Computed values

SevenNet-0 (machine-learned potential) gives W2AlGaS8 (space group Cm) a polycrystalline shear modulus in the Voigt-Reuss-Hill approximation of 30.18 GPa, a Hill-averaged Young's modulus of 78.97 GPa, a largest normal-mode wavenumber at the simulation cell's Brillouin-zone center of 430.1 cm⁻¹, an enthalpy of mixing ΔH_mix from the C2/m end members WAlS4 and WGaS4 of 0.334 meV per atom, a Poisson's ratio (Hill) of 0.308 and a polycrystalline longitudinal sound velocity of 4.681 km s⁻¹.
PET-OMat-S+D3(BJ) (machine-learned potential) gives SrCd5Se6 (space group C2/m) a polycrystalline shear modulus in the Voigt-Reuss-Hill approximation of 28.92 GPa, a Hill-averaged Young's modulus of 74.70 GPa, a largest normal-mode wavenumber at the simulation cell's Brillouin-zone center of 183.5 cm⁻¹, a Poisson's ratio (Hill) of 0.291, a polycrystalline longitudinal sound velocity of 3.886 km s⁻¹ and a transverse wave speed c_T in a polycrystalline solid of 2.108 km s⁻¹.
PET-OMat-S (machine-learned potential) gives AgIn2PSe2 (space group I-4m2) a polycrystalline shear modulus in the Voigt-Reuss-Hill approximation of 18.92 GPa, a Hill-averaged Young's modulus of 50.22 GPa, an elastic stiffness constant C11 of 79.59 GPa, an elastic stiffness constant C12 of 25.63 GPa, an elastic stiffness constant C13 of 39.90 GPa and an elastic stiffness constant C33 of 64.70 GPa.
PET-OMAD-S (machine-learned potential) gives Li2ZnSiTe4 (space group I-42m) a polycrystalline shear modulus in the Voigt-Reuss-Hill approximation of 11.83 GPa, a Hill-averaged Young's modulus of 31.32 GPa, an elastic stiffness constant C11 of 45.52 GPa, an elastic stiffness constant C12 of 27.06 GPa, an elastic stiffness constant C13 of 23.52 GPa and an elastic stiffness constant C33 of 33.36 GPa.
MACE-MPA-0+D3(BJ) (machine-learned potential) gives Zn5OSe4 (space group I-4m2) a polycrystalline shear modulus in the Voigt-Reuss-Hill approximation of 25.08 GPa, a Hill-averaged Young's modulus of 67.31 GPa, an elastic stiffness constant C11 of 115.1 GPa, an elastic stiffness constant C12 of 39.83 GPa, an elastic stiffness constant C13 of 61.03 GPa and an elastic stiffness constant C33 of 84.94 GPa.
MACE-MPA-0 (machine-learned potential) predicts that MgLaAl2 (space group P4/mmm) has a polycrystalline shear modulus in the Voigt-Reuss-Hill approximation of 42.22 GPa, a Hill-averaged Young's modulus of 100.7 GPa, an elastic stiffness constant C11 of 104.2 GPa, an elastic stiffness constant C12 of 17.29 GPa, an elastic stiffness constant C13 of 37.24 GPa and an elastic stiffness constant C33 of 101.4 GPa.
PET-MAD-S 1.6 (machine-learned potential) predicts that Sr3MgN (space group Pm-3m) has a polycrystalline shear modulus in the Voigt-Reuss-Hill approximation of 22.70 GPa, a Hill-averaged Young's modulus of 56.19 GPa, an elastic stiffness constant C11 of 69.80 GPa, an elastic stiffness constant C12 of 18.67 GPa, an elastic stiffness constant C44 of 20.96 GPa and a Poisson's ratio (Hill) of 0.238.
PET-OMAD-S (machine-learned potential) gives Au3NbSe3Te (space group R3m) a polycrystalline shear modulus in the Voigt-Reuss-Hill approximation of 13.10 GPa, a Hill-averaged Young's modulus of 34.18 GPa, an elastic stiffness constant C11 of 44.64 GPa, an elastic stiffness constant C12 of 21.71 GPa, an elastic stiffness constant C13 of 21.42 GPa and an elastic stiffness constant C33 of 44.44 GPa.
DFT-PBEsol gives In2Ga2SbAs3 (space group Cm) a polycrystalline shear modulus in the Voigt-Reuss-Hill approximation of 30.35 GPa, a Hill-averaged Young's modulus of 77.31 GPa, a largest normal-mode wavenumber at the simulation cell's Brillouin-zone center of 251.0 cm⁻¹, a Poisson's ratio (Hill) of 0.274, a theoretical Vickers hardness (H_v, empirical model) of 4.582 GPa and a polycrystalline longitudinal sound velocity of 4.189 km s⁻¹.
DFT-PBEsol gives GaIn2BAs4 (space group P3m1) a polycrystalline shear modulus in the Voigt-Reuss-Hill approximation of 30.17 GPa, a Hill-averaged Young's modulus of 78.51 GPa, an elastic stiffness constant C11 of 97.66 GPa, an elastic stiffness constant C12 of 47.90 GPa, an elastic stiffness constant C13 of 36.64 GPa and an elastic stiffness constant C33 of 164.4 GPa.
PET-MAD-S 1.6+D3(BJ) (machine-learned potential) gives YGe2NbO8 (space group I-4) a polycrystalline shear modulus in the Voigt-Reuss-Hill approximation of 85.20 GPa, a Hill-averaged Young's modulus of 224.7 GPa, an elastic stiffness constant C11 of 382.6 GPa, an elastic stiffness constant C12 of 169.8 GPa, an elastic stiffness constant C13 of 128.4 GPa and an elastic stiffness constant C33 of 277.2 GPa.
PET-OMat-S+D3(BJ) (machine-learned potential) predicts that Sr5Se4Te (space group Immm) has a polycrystalline shear modulus in the Voigt-Reuss-Hill approximation of 27.07 GPa, a Hill-averaged Young's modulus of 66.64 GPa, a Poisson's ratio (Hill) of 0.231, a polycrystalline longitudinal sound velocity of 4.070 km s⁻¹, a transverse wave speed c_T in a polycrystalline solid of 2.407 km s⁻¹ and a Debye temperature Θ_D from the average sound velocity of 251.8 K.
DFT-PBEsol predicts that Ga5In3Sb8 (space group P3m1) has a polycrystalline shear modulus in the Voigt-Reuss-Hill approximation of 24.28 GPa, a Hill-averaged Young's modulus of 62.16 GPa, an elastic stiffness constant C11 of 80.73 GPa, an elastic stiffness constant C12 of 33.17 GPa, an elastic stiffness constant C13 of 23.98 GPa and an elastic stiffness constant C33 of 100.3 GPa.
PET-OMat-S+D3(BJ) (machine-learned potential) gives La3H3I2ClBr3 (space group Cm) a polycrystalline shear modulus in the Voigt-Reuss-Hill approximation of 14.76 GPa, a Hill-averaged Young's modulus of 36.67 GPa and a Poisson's ratio (Hill) of 0.242.
PET-OMat-S (machine-learned potential) predicts that Cu2TiSTe2 (space group C2/m) has a polycrystalline shear modulus in the Voigt-Reuss-Hill approximation of 22.56 GPa, a Hill-averaged Young's modulus of 57.44 GPa, a Poisson's ratio (Hill) of 0.273, a polycrystalline longitudinal sound velocity of 3.538 km s⁻¹, a transverse wave speed c_T in a polycrystalline solid of 1.976 km s⁻¹ and a Debye temperature Θ_D from the average sound velocity of 233.2 K.
PET-OMat-S (machine-learned potential) predicts that CdSnZn2Te4 (space group I-4) (remark: doubtful: the cell is unstable against strain in DFT) has a polycrystalline shear modulus in the Voigt-Reuss-Hill approximation of 6.67 GPa, a Hill-averaged Young's modulus of 18.78 GPa, an elastic stiffness constant C11 of 46.91 GPa, an elastic stiffness constant C12 of 29.82 GPa, an elastic stiffness constant C13 of 28.74 GPa and an elastic stiffness constant C33 of 40.57 GPa.
DFT-PBEsol gives FeAsF6 (space group R-3) (remark: not the ground state) a polycrystalline shear modulus in the Voigt-Reuss-Hill approximation of 24.81 GPa, a Hill-averaged Young's modulus of 49.73 GPa, an elastic stiffness constant C11 of 44.32 GPa, an elastic stiffness constant C12 of -17.94 GPa, an elastic stiffness constant C13 of 15.35 GPa and an elastic stiffness constant C33 of 67.66 GPa.
MACE-MPA-0 (machine-learned potential) gives Hf3TiCN3 (space group Pmmm) a polycrystalline shear modulus in the Voigt-Reuss-Hill approximation of 174.2 GPa, a Hill-averaged Young's modulus of 433.9 GPa, a Poisson's ratio (Hill) of 0.245, a polycrystalline longitudinal sound velocity of 6.652 km s⁻¹, a transverse wave speed c_T in a polycrystalline solid of 3.863 km s⁻¹ and a Debye temperature Θ_D from the average sound velocity of 568.1 K.
MACE-MPA-0 (machine-learned potential) gives SrGaInS4 (space group P4/nbm) a polycrystalline shear modulus in the Voigt-Reuss-Hill approximation of 18.29 GPa, a Hill-averaged Young's modulus of 46.41 GPa, an elastic stiffness constant C11 of 49.07 GPa, an elastic stiffness constant C12 of 27.13 GPa, an elastic stiffness constant C13 of 12.71 GPa and an elastic stiffness constant C33 of 105.5 GPa.
SevenNet-l3i5 (machine-learned potential) predicts that SnPbZn2SeTe3 (space group Pm) has a polycrystalline shear modulus in the Voigt-Reuss-Hill approximation of 11.19 GPa, a Hill-averaged Young's modulus of 30.22 GPa, a Poisson's ratio (Hill) of 0.350, a polycrystalline longitudinal sound velocity of 2.844 km s⁻¹, a transverse wave speed c_T in a polycrystalline solid of 1.366 km s⁻¹ and a Debye temperature Θ_D from the average sound velocity of 144.3 K.
MACE-MPA-0 (machine-learned potential) gives Sc3CoAl3Si2 (space group P-62m) a polycrystalline shear modulus in the Voigt-Reuss-Hill approximation of 75.18 GPa, a Hill-averaged Young's modulus of 183.9 GPa, an elastic stiffness constant C11 of 189.5 GPa, an elastic stiffness constant C12 of 58.82 GPa, an elastic stiffness constant C13 of 74.87 GPa and an elastic stiffness constant C33 of 201.8 GPa.
PET-OMAD-S (machine-learned potential) predicts that HfZrAg10 (space group I4/mmm) has a polycrystalline shear modulus in the Voigt-Reuss-Hill approximation of 36.88 GPa, a Hill-averaged Young's modulus of 99.36 GPa, a largest normal-mode wavenumber at the simulation cell's Brillouin-zone center of 208.1 cm⁻¹, an enthalpy of mixing ΔH_mix from the P4/mmm end members ZrAg5 and HfAg5 of 0.029 meV per atom, a Poisson's ratio (Hill) of 0.347 and a polycrystalline longitudinal sound velocity of 3.828 km s⁻¹.
PET-OMAD-S (machine-learned potential) gives Be2SeS (space group Cmmm) a polycrystalline shear modulus in the Voigt-Reuss-Hill approximation of 40.24 GPa, a Hill-averaged Young's modulus of 103.2 GPa, a largest normal-mode wavenumber at the simulation cell's Brillouin-zone center of 594.6 cm⁻¹, an enthalpy of mixing ΔH_mix from the P42/mnm end members BeS and BeSe of 7.624 meV per atom, a Poisson's ratio (Hill) of 0.282 and a polycrystalline longitudinal sound velocity of 6.339 km s⁻¹.
SevenNet-0 (machine-learned potential) predicts that BeGeN2 (space group I-42d) has a polycrystalline shear modulus in the Voigt-Reuss-Hill approximation of 116.0 GPa, a Hill-averaged Young's modulus of 290.8 GPa, an elastic stiffness constant C11 of 277.3 GPa, an elastic stiffness constant C12 of 151.6 GPa, an elastic stiffness constant C13 of 153.4 GPa and an elastic stiffness constant C33 of 301.6 GPa.
DFT-PBEsol gives Rb3AlH6 (space group Fm-3m) a polycrystalline shear modulus in the Voigt-Reuss-Hill approximation of 9.27 GPa, a Hill-averaged Young's modulus of 24.46 GPa, an elastic stiffness constant C11 of 49.13 GPa, an elastic stiffness constant C12 of 9.29 GPa and an elastic stiffness constant C44 of 5.24 GPa.
PET-OMat-S (machine-learned potential) gives Cr2In (space group I4/mmm) a polycrystalline shear modulus in the Voigt-Reuss-Hill approximation of 66.22 GPa, a Hill-averaged Young's modulus of 157.7 GPa, an elastic stiffness constant C11 of 175.4 GPa, an elastic stiffness constant C12 of 22.13 GPa, an elastic stiffness constant C13 of 63.97 GPa and an elastic stiffness constant C33 of 116.0 GPa.
PET-OMat-S+D3(BJ) (machine-learned potential) predicts that Ga2TeS (space group C2/m) has a polycrystalline shear modulus in the Voigt-Reuss-Hill approximation of 15.34 GPa, a Hill-averaged Young's modulus of 38.94 GPa, a largest normal-mode wavenumber at the simulation cell's Brillouin-zone center of 322.5 cm⁻¹ and a Poisson's ratio (Hill) of 0.269.
MACE-MPA-0 (machine-learned potential) predicts that Zr2Ru3PtSi3 (space group Amm2) has a polycrystalline shear modulus in the Voigt-Reuss-Hill approximation of 73.87 GPa, a Hill-averaged Young's modulus of 197.7 GPa, a Poisson's ratio (Hill) of 0.338, a polycrystalline longitudinal sound velocity of 5.725 km s⁻¹, a transverse wave speed c_T in a polycrystalline solid of 2.831 km s⁻¹ and a Debye temperature Θ_D from the average sound velocity of 381.0 K.
SevenNet-l3i5 (machine-learned potential) gives Sr2HfPtO6 (space group C2/m) a polycrystalline shear modulus in the Voigt-Reuss-Hill approximation of 38.23 GPa, a Hill-averaged Young's modulus of 106.7 GPa, a Poisson's ratio (Hill) of 0.395, a polycrystalline longitudinal sound velocity of 5.230 km s⁻¹, a transverse wave speed c_T in a polycrystalline solid of 2.176 km s⁻¹ and a Debye temperature Θ_D from the average sound velocity of 309.6 K.
DFT-PBEsol predicts that K4Ba4As3P (space group P-43m) has a polycrystalline shear modulus in the Voigt-Reuss-Hill approximation of 11.65 GPa, a Hill-averaged Young's modulus of 30.20 GPa, a largest normal-mode wavenumber at the simulation cell's Brillouin-zone center of 173.4 cm⁻¹, an enthalpy of mixing ΔH_mix from the F-43m end members KBaP and KBaAs of 1.072 meV per atom, a Poisson's ratio (Hill) of 0.296 and a polycrystalline longitudinal sound velocity of 3.366 km s⁻¹.
PET-OMAD-S (machine-learned potential) predicts that Cd2Zn4S3Se3 (space group P3m1) has a polycrystalline shear modulus in the Voigt-Reuss-Hill approximation of 24.47 GPa, a Hill-averaged Young's modulus of 64.90 GPa, an elastic stiffness constant C11 of 92.75 GPa, an elastic stiffness constant C12 of 46.51 GPa, an elastic stiffness constant C13 of 40.44 GPa and an elastic stiffness constant C33 of 121.2 GPa.
PET-OMat-S (machine-learned potential) gives SnSi3O8 (space group Pmmm) a polycrystalline shear modulus in the Voigt-Reuss-Hill approximation of 142.3 GPa, a Hill-averaged Young's modulus of 354.6 GPa, a Poisson's ratio (Hill) of 0.246, a polycrystalline longitudinal sound velocity of 9.216 km s⁻¹, a transverse wave speed c_T in a polycrystalline solid of 5.349 km s⁻¹ and a Debye temperature Θ_D from the average sound velocity of 843.1 K.